Calculated properties

| compound | symmetry | theory | remark | result |
|---|---|---|---|---|
| Cu3AgZn4 | P4/mmm | r²SCAN | - | elastic constant C$_{11}$ 202 GPa; elastic constant C$_{12}$ 54.7 GPa; elastic constant C$_{13}$ 124 GPa; elastic constant C$_{33}$ 131 GPa; elastic constant C$_{44}$ 85.9 GPa; elastic constant C$_{66}$ 18.0 GPa |
| Ti$_{3}$TaNb | C2/m | r²SCAN | - | elastic constant C$_{11}$ 167 GPa; elastic constant C$_{12}$ 100 GPa; elastic constant C$_{13}$ 117 GPa; elastic constant C$_{22}$ 165 GPa; elastic constant C$_{23}$ 121 GPa; elastic constant C$_{33}$ 177 GPa |
| BaV$_{3}$O$_{8}$ | P$\bar{1}$ | r²SCAN+U | - | elastic constant C$_{11}$ 134 GPa; elastic constant C$_{12}$ 30.0 GPa; elastic constant C$_{13}$ 32.7 GPa; elastic constant C$_{22}$ 122 GPa; elastic constant C$_{23}$ 32.2 GPa; elastic constant C$_{33}$ 58.9 GPa |
| BPSe$_{4}$ | I$\bar{4}$ | r²SCAN | - | elastic constant C$_{11}$ 62.7 GPa; elastic constant C$_{12}$ -0.1 GPa; elastic constant C$_{13}$ 29.0 GPa; elastic constant C$_{33}$ 56.3 GPa; elastic constant C$_{44}$ 36.3 GPa; elastic constant C$_{66}$ 16.7 GPa |
| C$_{10}$H$_{7}$BrN$_{2}$O$_{2}$ | P$\bar{1}$ | r²SCAN+rVV10 | - | elastic constant C$_{44}$ 5.1 GPa; elastic constant C$_{55}$ 7.9 GPa; elastic constant C$_{66}$ 10.3 GPa; elastic constant C$_{14}$ -0.5 GPa; elastic constant C$_{15}$ 1.1 GPa; elastic constant C$_{16}$ -9.3 GPa |
| La$_{3}$CoCu | P$\bar{1}$ | r²SCAN | - | elastic constant C$_{11}$ 50.9 GPa; elastic constant C$_{12}$ 31.1 GPa; elastic constant C$_{13}$ 28.8 GPa; elastic constant C$_{22}$ 49.7 GPa; elastic constant C$_{23}$ 33.7 GPa; elastic constant C$_{33}$ 72.6 GPa |
| CsCu$_{3}$TiSe$_{4}$ | P2$_{1}$/m | r²SCAN+rVV10 | - | elastic constant C$_{11}$ 81.8 GPa; elastic constant C$_{12}$ 28.8 GPa; elastic constant C$_{13}$ 19.4 GPa; elastic constant C$_{22}$ 53.6 GPa; elastic constant C$_{23}$ 8.5 GPa; elastic constant C$_{33}$ 36.7 GPa |
| cesium hypophosphite (CsH$_{2}$PO$_{2}$) | Pnma | r²SCAN | - | elastic constant C$_{11}$ 14.7 GPa; elastic constant C$_{12}$ 13.0 GPa; elastic constant C$_{13}$ 5.5 GPa; elastic constant C$_{22}$ 30.9 GPa; elastic constant C$_{23}$ 7.8 GPa; elastic constant C$_{33}$ 16.7 GPa |
| In4Te3Se | Pmn21 | r²SCAN+rVV10 | elastically unstable | elastic constant C$_{11}$ 44.9 GPa; elastic constant C$_{12}$ 9.1 GPa; elastic constant C$_{13}$ 2.4 GPa; elastic constant C$_{22}$ 14.8 GPa; elastic constant C$_{23}$ -2.3 GPa; elastic constant C$_{33}$ 36.7 GPa |
| AgCdAlTe$_{3}$ | Cm | r²SCAN+rVV10 | - | elastic constant C$_{46}$ -4.8 GPa |
| In$_{3}$Sn$_{5}$ | Pmmm | r²SCAN | - | elastic constant C$_{11}$ 52.1 GPa; elastic constant C$_{12}$ 45.4 GPa; elastic constant C$_{13}$ 52.8 GPa; elastic constant C$_{22}$ 52.3 GPa; elastic constant C$_{23}$ 39.3 GPa; elastic constant C$_{33}$ 54.3 GPa |
| Ir$_{3}$Te$_{4}$Se$_{2}$ | C2/m | r²SCAN | - | elastic constant C$_{11}$ 228 GPa; elastic constant C$_{12}$ 69.3 GPa; elastic constant C$_{13}$ 68.9 GPa; elastic constant C$_{22}$ 208 GPa; elastic constant C$_{23}$ 64.6 GPa; elastic constant C$_{33}$ 120 GPa |
| TcBr4 | Pbca | r²SCAN+rVV10 | - | elastic constant C$_{11}$ 49.4 GPa; elastic constant C$_{12}$ 6.7 GPa; elastic constant C$_{13}$ 9.9 GPa; elastic constant C$_{22}$ 25.9 GPa; elastic constant C$_{23}$ 5.8 GPa; elastic constant C$_{33}$ 29.6 GPa |
| C$_{10}$H$_{12}$CuN$_{4}$O$_{4}$ | P2$_{1}$/c | r²SCAN+rVV10 | - | elastic constant C$_{11}$ 21.4 GPa; elastic constant C$_{12}$ 15.6 GPa; elastic constant C$_{13}$ 11.8 GPa; elastic constant C$_{22}$ 24.6 GPa; elastic constant C$_{23}$ 0.7 GPa; elastic constant C$_{33}$ 74.3 GPa |
| FeCo$_{3}$ | P2/m | r²SCAN | - | elastic constant C$_{11}$ 349 GPa; elastic constant C$_{12}$ 141 GPa; elastic constant C$_{13}$ 118 GPa; elastic constant C$_{22}$ 377 GPa; elastic constant C$_{23}$ 87.5 GPa; elastic constant C$_{33}$ 400 GPa |
| MnCu$_{5}$Al$_{6}$ | Immm | r²SCAN | - | elastic constant C$_{44}$ 107 GPa; elastic constant C$_{55}$ 32.0 GPa; elastic constant C$_{66}$ 109 GPa |
| C$_{36}$H$_{34}$O$_{2}$ | P$\bar{1}$ | r²SCAN+rVV10 | - | elastic constant C$_{11}$ 14.7 GPa; elastic constant C$_{12}$ 8.3 GPa; elastic constant C$_{13}$ 9.9 GPa; elastic constant C$_{22}$ 28.6 GPa; elastic constant C$_{23}$ 18.3 GPa; elastic constant C$_{33}$ 26.5 GPa |
| Mg6Rh5In | Immm | r²SCAN | - | elastic constant C$_{44}$ 80.5 GPa; elastic constant C$_{55}$ 49.4 GPa; elastic constant C$_{66}$ 75.0 GPa |
| Sc$_{8}$As$_{4}$S$_{3}$ | C2/m | r²SCAN | - | elastic constant C$_{44}$ 48.5 GPa; elastic constant C$_{55}$ 47.7 GPa; elastic constant C$_{66}$ 45.9 GPa; elastic constant C$_{15}$ -0.6 GPa; elastic constant C$_{25}$ 1.4 GPa; elastic constant C$_{35}$ -0.1 GPa |
| SmB6O8[B(OH)3](OH)5 | P-1 | r²SCAN+rVV10 | - | elastic constant C$_{11}$ 151 GPa; elastic constant C$_{12}$ 34.8 GPa; elastic constant C$_{13}$ 16.3 GPa; elastic constant C$_{22}$ 97.4 GPa; elastic constant C$_{23}$ 16.5 GPa; elastic constant C$_{33}$ 56.3 GPa |
| Ca$_{2}$RhPtZn | Imm2 | r²SCAN | - | elastic constant C$_{11}$ 141 GPa; elastic constant C$_{12}$ 47.5 GPa; elastic constant C$_{13}$ 89.9 GPa; elastic constant C$_{22}$ 120 GPa; elastic constant C$_{23}$ 44.2 GPa; elastic constant C$_{33}$ 158 GPa |
| MgZn2-type SmRe$_{2}$ | - | r²SCAN | - | elastic constant C$_{11}$ 268 GPa; elastic constant C$_{12}$ 184 GPa; elastic constant C$_{13}$ 163 GPa; elastic constant C$_{33}$ 270 GPa; elastic constant C$_{44}$ 17.9 GPa |
| Ag$_{8}$Al$_{2}$Sn | C2/m | r²SCAN | - | elastic constant C$_{11}$ 145 GPa; elastic constant C$_{12}$ 90.2 GPa; elastic constant C$_{13}$ 65.7 GPa; elastic constant C$_{22}$ 119 GPa; elastic constant C$_{23}$ 86.5 GPa; elastic constant C$_{33}$ 145 GPa |
| Y$_{3}$PdPt$_{2}$InSn$_{2}$ | Amm2 | r²SCAN | - | elastic constant C$_{11}$ 127 GPa; elastic constant C$_{12}$ 95.4 GPa; elastic constant C$_{13}$ 93.9 GPa; elastic constant C$_{22}$ 178 GPa; elastic constant C$_{23}$ 65.6 GPa; elastic constant C$_{33}$ 184 GPa |
| Ti$_{3}$FeAl$_{3}$Si$_{2}$ | P$\bar{6}$2m | r²SCAN | - | elastic constant C$_{11}$ 225 GPa; elastic constant C$_{12}$ 91.0 GPa; elastic constant C$_{13}$ 86.8 GPa; elastic constant C$_{33}$ 211 GPa; elastic constant C$_{44}$ 109 GPa |
| BaAuSe$_{3}$ | P2$_{1}$/m | r²SCAN+rVV10 | elastically unstable | elastic constant C$_{11}$ 45.0 GPa; elastic constant C$_{12}$ 13.5 GPa; elastic constant C$_{13}$ 9.4 GPa; elastic constant C$_{22}$ 75.4 GPa; elastic constant C$_{23}$ 12.1 GPa; elastic constant C$_{33}$ 32.3 GPa |
| Ta$_{4}$AlP | P4/mcc | r²SCAN | - | elastic constant C$_{11}$ 334 GPa; elastic constant C$_{12}$ 162 GPa; elastic constant C$_{13}$ 148 GPa; elastic constant C$_{33}$ 306 GPa; elastic constant C$_{44}$ 104 GPa; elastic constant C$_{66}$ 122 GPa |
| NaBaP$_{3}$O$_{6}$N$_{3}$H$_{3}$ | C2/m | r²SCAN | - | elastic constant C$_{44}$ 21.6 GPa; elastic constant C$_{55}$ 32.2 GPa; elastic constant C$_{66}$ 17.5 GPa; elastic constant C$_{15}$ 11.2 GPa; elastic constant C$_{25}$ -2.9 GPa; elastic constant C$_{35}$ 5.5 GPa |
| MnFeO(BO$_{3}$) | Pnma | r²SCAN+U | - | elastic constant C$_{11}$ 267 GPa; elastic constant C$_{12}$ 99.8 GPa; elastic constant C$_{13}$ 121 GPa; elastic constant C$_{22}$ 218 GPa; elastic constant C$_{23}$ 91.8 GPa; elastic constant C$_{33}$ 260 GPa |
| CaZnGe2N4 | I-4 | r²SCAN | - | elastic constant C$_{11}$ 269 GPa; elastic constant C$_{12}$ 101 GPa; elastic constant C$_{13}$ 131 GPa; elastic constant C$_{33}$ 131 GPa; elastic constant C$_{44}$ 109 GPa; elastic constant C$_{66}$ 58.3 GPa |
| CaLaPtSi3 | Fmmm | r²SCAN | - | elastic constant C$_{11}$ 228 GPa; elastic constant C$_{12}$ 36.9 GPa; elastic constant C$_{13}$ 72.4 GPa; elastic constant C$_{22}$ 136 GPa; elastic constant C$_{23}$ 41.7 GPa; elastic constant C$_{33}$ 216 GPa |
| InSeS | P2$_{1}$/c | r²SCAN+rVV10 | - | elastic constant C$_{44}$ 14.0 GPa; elastic constant C$_{55}$ 16.4 GPa; elastic constant C$_{66}$ 19.9 GPa; elastic constant C$_{15}$ -1.8 GPa; elastic constant C$_{25}$ 1.6 GPa; elastic constant C$_{35}$ 5.0 GPa |